GGA-PBEsol run on perovskite cell of 4 SrTiO3 units with 3 of its strontium atoms replaced by barium, lowest arrangement found, (001) film at -2% biaxial strain, space group P4mm, pseudocubic axes a ≤ b (remark: not checked against measurements; for one orientation of the dopants; omits the quantum motion that keeps real SrTiO3 non-polar; includes local shifts around the defects) finished: mean Ti polar displacement ⟨ua⟩ = 0.000 Å, mean Ti polar displacement along the b axis = 0.000 Å, average c-axis polar displacement of titanium atoms = 0.183 Å